DFT results

## monoclinic HfO₂(1̄11) hydroxylated to 2.3 OH/nm² at terminal sites and 2.3 OH/nm² at bridging sites, reaction Hf(NMe2)4 → Hf(NMe2)3* + NMe2* (Hf(NMe2)4 = tetrakis(dimethylamido)hafnium) at a full inhibitor layer of aniline (bound by aniline + OH* → C6H6N* + H2O; 4.6 per nm²), less one molecule per cell,, 1.31 nm² cell
ωB97M-V//r²SCAN+rVV10 results
remark: not checked against measurements; from a constrained structure, not a true saddle
ETS relative to the separated reactants: 3.05 eV
reaction barrier from the adsorbed state: 3.92 eV
ΔETS = ETS(with inhibitor) − ETS(without inhibitor), best site on each surface: 5.58 eV

## clean Mo(110), triisobutylaluminium adsorbed, 1.54 nm² cell
r²SCAN+rVV10 results
nearest-neighbor distance from the molecule's Al to surface Mo: 2.70 angstrom

## clean Cu(111), reaction [C4H10O3P]* + HfI4 → I* + [C4H10O3P]HfI3* at a full inhibitor layer of butylphosphonic acid (bound by BuPO3H2 → PC4H10O3* + ½ H2; 5.4 per nm²), less one molecule per cell,, 1.48 nm² cell
r²SCAN+rVV10 results
remark: not checked against measurements; a lower path may exist; the reference layer relaxed to a lower form; the top may be a constrained point on the way into the layer
ETS relative to the separated reactants: 1.58 eV

## OH-terminated amorphous SiO₂ (4.1 OH nm⁻²), reaction O-H* + HfCl4 → O-HfCl3* + HCl at a full inhibitor layer of phenylphosphonic acid (bound by PhPO3H2 + OH* → PC6H6O3* + H2O; 3.4 per nm²), less one molecule per cell,, 1.45 nm² cell, gas at 10 Pa
transition-state theory on HSE06-D3(BJ)//r²SCAN+rVV10 results
remark: not checked against measurements; one patch of a glass that a learned potential made; the slab has a lower form; with estimated vibrations
base-10 logarithm of the unimolecular rate constant from the adsorbed state in s⁻¹ at 250 °C: -3.0

## clean Ru(101̄0), reaction Hf(NMe2)4 → C8H23HfN4* + H* (by C-H scission; Hf(NMe2)4 = tetrakis(dimethylamido)hafnium) at a full inhibitor layer of aniline (bound by aniline → C6H6N* + ½ H2; 3.3 per nm²), less one molecule per cell,, 0.92 nm² cell
r²SCAN+rVV10 results
remark: r2SCAN+rVV10's magnetism here may be an artefact
Bader net atomic charge of the reacting C at the saddle point: 0.27 e
Bader net atomic charge of the reacting H at the saddle point: 0.01 e

## OH-terminated amorphous Al₂O₃ (7.2 OH nm⁻²), reaction O-H* + MoO2(acac)2 → O-MoO2(acac)* + Hacac (MoO2(acac)2 = bis(acetylacetonato)dioxomolybdenum) at a full inhibitor layer of acetylacetone (enol) (bound by Hacac + OH* → C5H7O2* + H2O; 3.6 per nm²), less one molecule per cell,, 1.11 nm² cell, gas at 10 Pa
transition-state theory on rev-vdW-DF2//r²SCAN+rVV10 results
remark: not checked against measurements; from a constrained structure, not a true saddle; one patch of a glass that a learned potential made; the inhibitors move aside, over an unknown barrier; the slab has a lower form; the top may be a constrained point on the way into the layer; with estimated vibrations
log10 of the reverse rate constant in s⁻¹ at 250 °C: 6.2
log10 of the probability of reaction per gas-surface collision at 250 °C: -12.2

## TiN(100) (clean surface), inhibitor layer of tris(dimethylamino)(methyl)silane (bound by SiMe(NMe2)3 → SiC7H20N3* + ½ H2), 1.78 nm² cell
rev-vdW-DF2//r²SCAN+rVV10 results
remark: r2SCAN+rVV10 missed its lab check on layers' densities and losses; its electronic state is in doubt; this layer may not form
reaction energy per additional molecule on increasing the coverage from 0 to 0.6 nm⁻²: -0.54 eV

## clean W(110), reaction WF6 → WF5* + F*, 1.13 nm² cell
r²SCAN+rVV10 results
remark: not checked against measurements
ΔE, separated reactants → adsorbed products: -3.69 eV

## a-Si₃N₄ with an areal density of 4.3 per nm² for NH₂ and 4.3 per nm² for NH, reaction N-H* + Mn(iPr-amd)2 → N-Mn(iPr-amd)* + HiPr-amd (Mn(iPr-amd)2 = bis(N,N'-diisopropylacetamidinato)manganese), 2.33 nm² cell, gas at 10 Pa
transition-state theory on r²SCAN+rVV10 results
remark: this method missed its lab check on sticking probabilities; a higher saddle may lie on the way; its edge-sharing tetrahedra may be unusually reactive; one patch of a glass that a learned potential made; the adsorbed molecule has a nearly broken bond; the slab has a lower form
log10 of the net turnover frequency in s⁻¹ at 150 °C, neglecting competing reactions: 2.9
log10 of the net turnover frequency in s⁻¹ at 250 °C, neglecting competing reactions: 2.8
log10 of the net turnover frequency in s⁻¹ at 350 °C, neglecting competing reactions: 2.7
log10 of the net turnover frequency in s⁻¹ at 450 °C, neglecting competing reactions: 2.6

## dimerized Si(100)-(2×1) slab bearing one OH per dimer along one side of the row and one H per dimer along the other, reaction Si-H* + MoCl5 → Si-MoCl4* + HCl, 1.18 nm² cell, gas at 10 Pa
transition-state theory on HSE06-D3(BJ)//r²SCAN+rVV10 results
remark: r2SCAN+rVV10 missed its lab check on sticking probabilities; a lower path may exist; a lower, reacted state exists; includes a surface proton's move; its electronic state is in doubt; with estimated vibrations
log10 of the net turnover frequency in s⁻¹ at 150 °C, neglecting competing reactions: -1.9
log10 of the net turnover frequency in s⁻¹ at 250 °C, neglecting competing reactions: 1.3
log10 of the net turnover frequency in s⁻¹ at 350 °C, neglecting competing reactions: 2.6
log10 of the net turnover frequency in s⁻¹ at 450 °C, neglecting competing reactions: 2.3